Calculated properties

* amorphous In-Ga-Zn oxide (In:Ga:Zn = 3:2:1), In atom (bonded to 5 O; 2.98 Å from the defect) at an O vacancy (charge +2; the missing O was bonded to 2 In and 2 Ga; nearest metals In at 2.2 Å, Ga at 2.2 Å, Ga at 2.3 Å, In at 2.4 Å and In at 3.0 Å): r²SCAN (remark: such values missed their lab check, which had only other elements; a learned potential made the glass; includes a lasting rearrangement of the glass; the sign means little, as η is near 1) C_Q(¹¹⁵In) 268 MHz, EFG tensor asymmetry 0.99
* amorphous InGaZnO4, In atom (bonded to 4 O; 3.70 Å from the defect) at an O vacancy holding one H (charge +1; as H on metal; the missing O was bonded to 2 In and 1 Ga; nearest metals Ga at 1.9 Å, In at 2.1 Å, In at 2.7 Å, In at 3.5 Å and In at 3.6 Å): r²SCAN (remark: such values missed their lab check, which had only other elements; a learned potential made the glass) C_Q(¹¹⁵In) -140 MHz, EFG tensor asymmetry 0.59
* amorphous In-Zn oxide (In:Zn = 2:1), In atom (bonded to 6 O at 2.09 to 2.52 Å), defect-free, quenched sample 1: r²SCAN with semicore states (remark: such values missed their lab check, which had only other elements; a learned potential made the glass) C_Q(¹¹⁵In) 282 MHz
* amorphous phase of In-Ga-Zn-O with 1:1:2 cation stoichiometry, In atom (bonded to 5 O; to 6 O without the defect; 3.81 Å from the defect) at interstitial H (charge -1; as H on metal; nearest metals Zn at 1.7 Å, In at 1.9 Å, Zn at 2.7 Å, Ga at 2.9 Å and Zn at 3.4 Å): r²SCAN (remark: such values missed their lab check, which had only other elements; a learned potential made the glass; usually not the lowest form at this charge; includes a lasting rearrangement of the glass) C_Q(¹¹⁵In) -308 MHz, EFG tensor asymmetry 0.28
* amorphous phase of In-Ga-Zn-O with 4:2:3 cation stoichiometry, In atom (bonded to 4 O and 1 H; to 5 O without the defect; 2.32 Å from the defect) at interstitial H (charge -1; as H on metal; nearest metals In at 2.0 Å, In at 2.0 Å, In at 2.3 Å, Zn at 3.0 Å and Zn at 3.0 Å): LAK on r²SCAN geometries (remark: such values missed their lab check, which had only other elements; a learned potential made the glass; usually not the lowest form at this charge; includes a lasting rearrangement of the glass) C_Q(¹¹⁵In) 220 MHz
* amorphous phase of In-Ga-Zn-O with 1:3:2 cation stoichiometry, In atom (with a share of the trapped electrons; neighbours O at 2.07, 2.17 and 2.24 Å; nearest metal In at 2.91 Å; 1.82 Å from the defect) at an O vacancy (charge 0; the missing O was bonded to 2 In, 1 Ga and 1 Zn; nearest metals In at 1.8 Å, In at 1.9 Å, Ga at 2.2 Å, Zn at 2.5 Å and Ga at 3.6 Å): LAK on r²SCAN geometries (remark: such values missed their lab check, which had only other elements; a learned potential made the glass; the sign means little, as η is near 1) C_Q(¹¹⁵In) 289 MHz, EFG tensor asymmetry 0.99
* amorphous phase of In-Ga-Zn-O with 2:1:1 cation stoichiometry, In atom (bonded to 5 O; 2.96 Å from the defect) at interstitial H (charge -1; as H on metal; nearest metals Zn at 1.6 Å, Ga at 1.8 Å, In at 3.0 Å, In at 3.2 Å and Zn at 3.3 Å): r²SCAN (remark: such values missed their lab check, which had only other elements; a learned potential made the glass; usually not the lowest form at this charge) C_Q(¹¹⁵In) 267 MHz, EFG tensor asymmetry 0.49
* amorphous phase of In-Ga-Zn-O with 2:2:1 cation stoichiometry, In atom (bonded to 6 O; to 5 O without the defect; 2.57 Å from the defect) at interstitial H (charge -1; as a hydroxyl; nearest metals Ga at 2.4 Å, In at 2.6 Å, In at 2.7 Å, In at 3.2 Å and In at 3.2 Å): LAK on r²SCAN geometries (remark: such values missed their lab check, which had only other elements; a learned potential made the glass; metals trap two of the electrons, and in HSE06 such forms are almost never as stable as charge +1; includes a lasting rearrangement of the glass) C_Q(¹¹⁵In) 248 MHz
* amorphous In-Ga-Zn oxide (In:Ga:Zn = 4:1:1), In atom (bonded to 5 O and 1 H; to 6 O without the defect; 1.97 Å from the defect) at an O vacancy holding one H (charge -1; as H on metal; the missing O was bonded to 4 In; nearest metals Ga at 1.7 Å, In at 1.7 Å, In at 1.8 Å, In at 3.2 Å and Zn at 3.6 Å): r²SCAN (remark: such values missed their lab check, which had only other elements; a learned potential made the glass; it may ionize in a larger cell; metals trap two of the electrons, and in HSE06 such forms are almost never as stable as charge +1) C_Q(¹¹⁵In) -188 MHz, EFG tensor asymmetry 0.71
* amorphous ternary oxide containing indium and zinc in a mole ratio of 5 to 1, In atom (bonded to 6 O at 2.07 to 2.42 Å), defect-free, quenched sample 1: r²SCAN (remark: such values missed their lab check, which had only other elements; a learned potential made the glass) C_Q(¹¹⁵In) 192 MHz, EFG tensor asymmetry 0.36
* amorphous In2O3, In atom (bonded to 6 O; 3.85 Å from the defect) at an O vacancy holding two H (charge 0; as two H on metals; the missing O was bonded to 4 In; nearest metals In at 2.0 Å, In at 2.1 Å, In at 2.9 Å, In at 3.2 Å and In at 3.6 Å): r²SCAN (remark: such values missed their lab check, which had only other elements; a learned potential made the glass; the structure isn't a minimum in HSE06; the sign means little, as η is near 1) C_Q(¹¹⁵In) -142 MHz, EFG tensor asymmetry 0.99
* amorphous In-Ga-Zn oxide (In:Ga:Zn = 5:1:3), In atom (bonded to 5 O at 2.12 to 2.19 Å), defect-free, quenched sample 1: LAK on r²SCAN geometries (remark: such values missed their lab check, which had only other elements; a learned potential made the glass) C_Q(¹¹⁵In) -184 MHz
* amorphous ternary oxide containing indium and zinc in a mole ratio of 1 to 3, In atom (bonded to 6 O; 2.56 Å from the defect) at an O vacancy holding two H (charge +2; as one H on metal and a hydroxyl; the missing O was bonded to 1 In and 3 Zn; nearest metals Zn at 2.0 Å, Zn at 2.3 Å, Zn at 2.4 Å, In at 2.4 Å and Zn at 3.2 Å): LAK on r²SCAN geometries (remark: such values missed their lab check, which had only other elements; a learned potential made the glass) C_Q(¹¹⁵In) -229 MHz
* amorphous ternary oxide containing indium and zinc in a mole ratio of 1 to 1, In atom (bonded to 6 O; 3.83 Å from the defect) at interstitial H (charge +1; as a hydroxyl; nearest metals Zn at 2.4 Å, In at 2.5 Å, Zn at 2.6 Å, In at 2.7 Å and Zn at 2.7 Å): HSE06 on r²SCAN geometries (remark: such values missed their lab check, which had only other elements; a learned potential made the glass; includes a lasting rearrangement of the glass; the sign means little, as η is near 1) C_Q(¹¹⁵In) 199 MHz
* amorphous phase of In-Ga-Zn-O with 10:1:1 cation stoichiometry, In atom (bonded to 5 O; 3.38 Å from the defect) at interstitial H (charge -1; as H on metal; nearest metals In at 1.8 Å, In at 2.7 Å, In at 2.7 Å, In at 3.1 Å and In at 3.1 Å): LAK on r²SCAN geometries (remark: such values missed their lab check, which had only other elements; a learned potential made the glass; usually not the lowest form at this charge) C_Q(¹¹⁵In) 117 MHz
* amorphous phase of In-Ga-Zn-O with 5:1:6 cation stoichiometry, In atom (bonded to 6 O at 2.07 to 2.63 Å), defect-free, quenched sample 3: r²SCAN with semicore states (remark: such values missed their lab check, which had only other elements; a learned potential made the glass) C_Q(¹¹⁵In) -333 MHz